DFT results

Task: estimate the r2SCAN result for Hf₄Zn₂In₅ (space group No. 10).
Answer: shear modulus μ 60.4 GPa, elastic modulus (E) 152 GPa, Poisson ratio 0.25, mass per unit volume 10.5 g/cm3, bulk modulus under hydrostatic loading 103 GPa and universal anisotropy index (5G_V/GR + KV/KR − 6) 0.21